Simulation summary

When the surface reaction CH₂CHCHCH₂O_ads → CH₂CHCHCHO_ads + H_ads on single-crystal Ru(0001) is calculated with optB88-vdW//rev-vdW-DF2 (remark: the same calculation in rev-vdW-DF2 missed its lab check), the E_TS − E_IS, with the adsorbed reactant as initial state is 0.54 eV.